With r²SCAN, we obtain for rhombohedral CaAu8Sn3 [R3m] an Im ε_inter at ħω = 0.5 eV of 124, an Im ε_inter at ħω = 0.75 eV of 68, an Im ε_inter at ħω = 1 eV of 60, an Im ε_inter at ħω = 1.25 eV of 35, an Im ε_inter at ħω = 1.5 eV of 28 and an Im ε_inter at ħω = 2 eV of 23.
Calculations on triclinic C2H2AgN3 [P-1] with r2SCAN+rVV10 yield a per-atom electron population of the occupied H(1s) states of 0.7 and a normalized first moment of the occupied H 1s projected density of states about the VBM of -7.33 eV.